{"compound": "loss of one H atom from adsorbed SiH2N(CH3)2 to the Mo(111) surface, leaving SiHN(CH3)2* and H*", "method": "optB88-vdW//rev-vdW-DF2", "remark": "not checked against measurements", "reaction energy at infinite separation of the adsorbed species [eV]": -0.18}
{"compound": "the reaction Ti(N(CH3)2)2(Cp)* → Ti(N(CH3)2)2* + (Cp)* on N/Ti-terminated TiN(100)", "method": "r2SCAN+rVV10//rev-vdW-DF2", "remark": "this method puts whole depositions too far uphill", "reaction energy at infinite separation of the adsorbed species [eV]": 0.88}
{"compound": "NH2NH* → NHNH* + H* on Ru(0001) already carrying 11.8 × 10¹⁴ O adatoms/cm²", "system": "A = 1.02 nm²", "method": "r2SCAN+rVV10//rev-vdW-DF2", "remark": "not checked against measurements", "reaction energy at infinite separation of the adsorbed species [eV]": 1.05}
{"compound": "β-Si3N4(0001) slab with coverages of 6.0 nm⁻² for Si-H and 6.0 nm⁻² for NH", "system": "reaction RuO4 → RuO4(H)* (in which the surface's Si-H bond parts, with what it took from the surface in brackets), supercell area of 1.50 nm²", "method": "rev-vdW-DF2//r2SCAN+rVV10", "remark": "not checked against measurements", "final-state energy with products adsorbed, relative to reactants at infinite separation [eV]": -2.79}
{"compound": "clean TiSi2(001) with the C54 structure", "system": "reaction MoCl5 → MoCl4* + Cl* at a full inhibitor layer of aniline (bound by aniline → C6H6N* + H*; 4.5 per nm²), supercell area of 1.57 nm²", "method": "optB88-vdW//r2SCAN+rVV10", "remark": "not checked against measurements; other bonds change too; the inhibitors move aside, over an unknown barrier; the slab has a lower form", "final-state energy with products adsorbed, relative to reactants at infinite separation [eV]": 0.01}
{"compound": "Al(C2H5)I* → Al(C2H5)* + I* on the Al-terminated θ-CuAl2(001) surface", "method": "r2SCAN+rVV10//rev-vdW-DF2", "remark": "this method puts whole depositions too far uphill", "reaction energy at infinite separation of the adsorbed species [eV]": -0.01}
{"compound": "cyclo[C(O)CH2CH2CHCHCH2CH2CH](ads) + O(ads) → cyclo[C(O)CH2CHCHCHCH2CH2CH](ads) + OH(ads) on Cu(111)", "method": "optB88-vdW//rev-vdW-DF2", "remark": "not checked against measurements", "reaction energy at infinite separation of the adsorbed species [eV]": -0.11}
{"compound": "reaction Rh(CH2CHCHCH2)(Cp)* → Rh(CH2CHCHCH2)* + (Cp)* on Rh(211)", "method": "rev-vdW-DF2", "remark": "this method puts whole depositions too far uphill", "reaction energy at infinite separation of the adsorbed species [eV]": -1.20}
{"compound": "ligand dissociation step on Al-terminated gamma-TiAl(110) (Al(CH3CH(CH2)CH3)I2* → AlI2* + CH3CH(CH2)CH3*)", "method": "r2SCAN+rVV10//rev-vdW-DF2", "remark": "this method puts whole depositions too far uphill; the slab's lower magnetic state isn't used", "reaction energy at infinite separation of the adsorbed species [eV]": 0.15}
{"compound": "W(110) with 3.5 Cl per nm² on its terrace", "system": "etch step *WCl + *Cl → WCl2(g) (the W is an adatom, and takes Cl from the terrace), 1.13 nm² cell", "method": "rev-vdW-DF2//r2SCAN+rVV10", "remark": "not checked against measurements; the open-shell product is less sure", "overall reaction energy to the desorbed products [eV]": 6.99, "desorption energy of the gaseous reaction product [eV]": 7.07}
{"compound": "otherwise clean Si(001)-(2×1) surface", "system": "reaction Cl* + H* → HCl(g) (recombinative desorption) at neighbouring atoms of two dimers in one row (Ge-Cl and Ge-H), surface supercell of 2.36 nm²", "method": "RPBE//r2SCAN+rVV10", "remark": "not checked against measurements; a state with two lone dangling bonds may have a lower, spin-polarized form", "reaction energy ΔEr to the isolated products [eV]": 1.03, "reaction energy with products still adsorbed [eV]": 1.03, "energy cost of desorbing the gaseous product from the surface [eV]": 0.01}
{"compound": "the reaction TaI2* → TaI* + I* on Al-terminated Al3Ta(110)", "method": "rev-vdW-DF2", "remark": "this method puts whole depositions too far uphill", "reaction energy at infinite separation of the adsorbed species [eV]": 0.52}
{"compound": "(101) surface of α-cristobalite SiO2 with 4.9 Si–H bonds per nm²", "system": "reaction MoOCl4 → MoOCl4* (with its Mo=O added across a bond of the surface's Si, which opens), supercell area of 1.63 nm²", "method": "HSE06-D3(BJ)//r2SCAN+rVV10", "remark": "not checked against measurements", "final-state energy with products adsorbed, relative to reactants at infinite separation [eV]": 0.52}
{"compound": "methylated silica glass (SiCOH) with three Si atoms for every two methyl groups (simulation cell Si27C18O45H54)", "system": "reaction Si-O + HF → Si-F + H-O of one molecule with one Si-O bond, scissile bond of 1.63 Å chosen to give a low-energy transition structure, attacked Si center bearing 3 O and 1 C, departing O 2-fold coordinated by Si with a bond angle of 134°", "method": "r2SCAN+rVV10", "remark": "this method missed its lab check on reaction energies; the glass is a bond-switching model", "net reaction energy E_rxn (reference: molecule in vacuum and empty glass matrix, negative values favorable) [eV]": -0.40}
{"compound": "a-WO3 with 4.1 OH/nm² (W native oxide model)", "system": "reaction OH* + BuPO3H2 → O2P(OH)Bu* + H2O (BuPO3H2 = butylphosphonic acid), supercell area of 1.46 nm²", "method": "r2SCAN+rVV10", "remark": "not checked against measurements; one patch of a glass that a learned potential made", "overall energy change of reaction from isolated reactants to isolated products [eV]": -1.16}
{"compound": "dissociation of adsorbed cyclo[C(CHCH3)CHCHCHCH] into cyclo[C(CHCH3)CCHCHCH]* and H* on Ni/Si-terminated NiSi(111)", "method": "rev-vdW-DF2", "remark": "not checked against measurements", "reaction energy at infinite separation of the adsorbed species [eV]": -0.25}